Calculated properties

| Formula | Symmetry | System | Theory | Remark | Surface energy per unit area [J m⁻²] |
|---|---|---|---|---|---|
| orthorhombic Ba₄Cu₂Sc₂O₉ (barium copper scandium oxide) | Fmmm | (1 0 0) face | DFT-r2SCAN | - | 0.97 |
| monoclinic Bi₃Li₃Si₂O₁₀ | Pc | (0 1 0) face | DFT-r2SCAN | - | 0.57 |
| cubic intermetallic Nb₂ReOs | Fm3̄m | (1 1 1) face | DFT-r2SCAN | - | 3.04 |
| Co3Pd5 | P4/mmm | (103) surface | RPBE | - | 1.34 |
| tetragonal Cs₃IO₅ | P4/nmm | (1 1 0) face | DFT-r2SCAN | - | 0.34 |
| cubic Ba₃InO (barium indium oxide) | Pm3̄m | (1 0 0) face | DFT-r2SCAN | - | 0.47 |
| orthorhombic Ca₂BeP₂ (calcium beryllium phosphide) | Cmc2₁ | (0 0 1) face | DFT-r2SCAN | may be polar | 0.94 |
| monoclinic ZnCu₂SiSeS₃ | Cm | (0 1 0) face | DFT-r2SCAN | - | 0.61 |
| PdCd3 | I4/mmm | (101) surface | DFT-r2SCAN | perhaps lowered by a distortion | 0.89 |
| Mg8Cd8Te3Se12S | C2 | (20-3) surface | DFT-r2SCAN | - | 0.43 |
| monoclinic HfTi₄N₆ (hafnium titanium nitride) | C2/m | (1 3 1) face | DFT-r2SCAN | - | 1.34 |
| tetragonal WBiSrKO₆ | P4₂/nnm | (1 1 1) face | DFT-r2SCAN | - | 0.52 |
| CuAu-ordered InGaP2 | P-4m2 | (100) surface | DFT-r2SCAN | - | 0.78 |
| Si2BAs | R3m | (10-17) surface | r2SCAN+rVV10 | may be polar | 1.47 |
| CaAg8Mg15Ga8Te32 | I-4 | (110) surface | DFT-r2SCAN | - | 0.33 |
| triclinic La₁₇LuSc₆O₃₆ (lanthanum lutetium scandium oxide) | P1 | (1̄ 1 1) face | DFT-r2SCAN | may be polar | 1.14 |